MnCo2Ni (P4/mmm) by LAK → electronic DOS in a window of about ±0.2 eV centered on the Fermi energy 0.572 states/eV per atom, average vF 4.567 10⁵ m/s, spin polarisation in the vicinity of the Fermi level -51.48 %, largest single-site spin moment (m_max) 3.378 Bohr magnetons
ZrTaSi2 (Cmmm) by PBE (remark: doubtful) → electronic DOS in a window of about ±0.2 eV centered on the Fermi energy 0.471 states/eV per atom
NbMoS4, sheet, +3% uniaxial strain in its plane, at right angles to a shortest lattice vector by LDA → electronic DOS in a window of about ±0.2 eV centered on the Fermi energy 0.479 states/eV per atom
ZrW2 (Fd-3m), -1.2% equibiaxial strain in (001) by PBE → electronic DOS in a window of about ±0.2 eV centered on the Fermi energy 0.466 states/eV per atom, strain energy 5.368 meV per atom, mean biaxial stress (tension positive) -3.850 GPa
Pd2Si (P-62m) by LDA → electronic DOS in a window of about ±0.2 eV centered on the Fermi energy 0.203 states/eV per atom
TiSi (Cmmm) by SCAN → electronic DOS in a window of about ±0.2 eV centered on the Fermi energy 0.494 states/eV per atom
WAg (Pm-3m) by LDA+SOC → electronic DOS in a window of about ±0.2 eV centered on the Fermi energy 1.188 states/eV per atom, average vF 3.523 10⁵ m/s
In2Al2PAs3 (R3m), -1.6% equibiaxial strain in (11-20) by r2SCAN → electronic DOS in a window of about ±0.2 eV centered on the Fermi energy 0.406 states/eV per atom, strain energy 3.714 meV per atom, mean biaxial stress (tension positive) -2.039 GPa
Mg2PdZn (P4/mmm) by PBE → electronic DOS in a window of about ±0.2 eV centered on the Fermi energy 0.310 states/eV per atom
TiCo (P-6m2) by WC → electronic DOS in a window of about ±0.2 eV centered on the Fermi energy 1.346 states/eV per atom, average vF 2.250 10⁵ m/s
Li4NbO4 (I4/m), +1% equibiaxial strain in (001) by PBEsol → electronic DOS in a window of about ±0.2 eV centered on the Fermi energy 0.030 states/eV per atom, strain energy 0.686 meV per atom, mean biaxial stress (tension positive) 1.391 GPa
RuPt (P-6m2), -3% equibiaxial strain in (11-20) by WC → electronic DOS in a window of about ±0.2 eV centered on the Fermi energy 1.273 states/eV per atom, average vF 3.736 10⁵ m/s
VPtS4 (C2/m) by PBE → electronic DOS in a window of about ±0.2 eV centered on the Fermi energy 0.357 states/eV per atom, spin polarisation in the vicinity of the Fermi level 72.31 %, largest single-site spin moment (m_max) 1.456 Bohr magnetons
HfTaO4 (R-3m) by LDA → electronic DOS in a window of about ±0.2 eV centered on the Fermi energy 0.864 states/eV per atom
ordered W0.5Mo0.5O3 (P4/mmm), under 8 GPa by PBEsol → electronic DOS in a window of about ±0.2 eV centered on the Fermi energy 0.070 states/eV per atom
PdNiSi2 (Pmn2_1) by PBEsol → electronic DOS in a window of about ±0.2 eV centered on the Fermi energy 0.266 states/eV per atom